First-principles data

According to PBE+U, Sr3Co2O5F2 in I4/mmm has a lattice parameter a of 3.810 Å and a lattice parameter c of 22.07 Å.
According to PBEsol+U, BaCaHf2O6 in Amm2 (remark: doubtful) has a hole effective mass (harmonic mean over directions) of 1.730 m_0.